Q: What does r2SCAN give for O1 S1 Sn1 [Imma, #74]?
A: The mean interatomic distance between oxygen and its 3 nearest neighbouring atoms is 2.138 angstrom.

Task: estimate the r2SCAN result for Nb2 O3 S5 Ti1 V1 [Cm, #8].
Answer: mean interatomic distance between oxygen and its 3 nearest neighbouring atoms 2.135 angstrom and mean interatomic distance between sulfur and its 3 nearest neighbouring atoms 2.444 angstrom

Task: estimate the r2SCAN result for Ir2Cu2SO5 [Cm].
Answer: mean interatomic distance between oxygen and its 3 nearest neighbouring atoms 1.997 angstrom and mean interatomic distance between sulfur and its 3 nearest neighbouring atoms 2.200 angstrom